Simulation summary

Formula  Symmetry  System  Method  Remark  Result
Y adatom on clean anatase-TiO2(101), single-adatom limit  -  -  r2SCAN+rVV10  this method missed its lab check on metal adatoms; a lower site may have been missed; the adatom is metastable, as it's lower once it enters or rearranges the surface  ΔE_ads from the free atom (negative = exothermic) -6.175 eV
amorphous In-Ga-Zn-O (In:Ga:Zn = 3:2:1)  -  11 O atoms (those within 4 Å of the defect) at an O vacancy (charge +2; the missing O was bonded to 4 In; nearest metals In at 2.3 Å, In at 2.4 Å, In at 2.6 Å, In at 2.7 Å and Ga at 3.3 Å)  DFT (r2SCAN)  not checked against measurements; a learned potential made the glass; the structure isn't a minimum in HSE06; without the cell's charged background, about 0.2 eV higher per unit of positive charge  average initial-state O 1s core-level binding energy shift relative to the same atoms in the defect-free structure 0.20 eV
Ni(CH2CHCH2)2(ads) → Ni(CH2CHCH2)(ads) + CH2CHCH2(ads) on NiAl(110) (Al/Ni termination, Al precoverage 12.8 nm⁻²)  -  cell cross-section 0.94 nm^2  harmonic transition-state theory on rev-vdW-DF2  this method missed its lab check on clean surfaces' barriers; the surface itself rearranges; may be too fast, as any rise to the separated fragments isn't counted  log10 of the fraction of gas-phase collisions with the surface that lead to reaction at 300 °C 0.0
alpha-SnO  P4/nmm  Na on Sn's site next to interstitial H, charge 0, atom: O with 1 H at 0.99 Å, 2 Sn at 2.20 to 2.26 Å and 1 Na at 2.26 Å, 1.0 Å from the defect  PBEsol ΔSCF on r2SCAN geometries  such values missed their lab check  ΔBE(O 1s) vs. defect-free bulk 1.15 eV